orthorhombic WAlS4 (Cmmm, #65) by DFT (r2SCAN) (remark: without LO-TO splitting) => highest phonon wavenumber at q = 0 (without LO–TO splitting) 442 1/cm
W2GaC (R3m) by hybrid DFT (HSE06) (remark: without LO-TO splitting) => highest phonon wavenumber at q = 0 (without LO–TO splitting) 694 1/cm
tetragonal SrNi2B2N (I4/mmm, #139) by DFT-PBEsol (remark: without LO-TO splitting) => highest phonon wavenumber at q = 0 (without LO–TO splitting) 1194 1/cm
orthorhombic Hf3PbC (Cmcm, #63) by DFT (r2SCAN) (remark: without LO-TO splitting) => highest phonon wavenumber at q = 0 (without LO–TO splitting) 591 1/cm
rhombohedral LaSc3O6 (R3, #146) by DFT (r2SCAN) (remark: without LO-TO splitting) => highest phonon wavenumber at q = 0 (without LO–TO splitting) 667 1/cm
cubic Sc4Se3S (Pm-3m, #221) by DFT-PBEsol (remark: without LO-TO splitting) => highest phonon wavenumber at q = 0 (without LO–TO splitting) 265 1/cm
tetragonal TaNbRu4Pt2 (I4/mmm, #139) by HISS (remark: without LO-TO splitting) => highest phonon wavenumber at q = 0 (without LO–TO splitting) 262 1/cm
BaGa3Al (I4mm) by DFT (LDA) (remark: without LO-TO splitting) => highest phonon wavenumber at q = 0 (without LO–TO splitting) 293 1/cm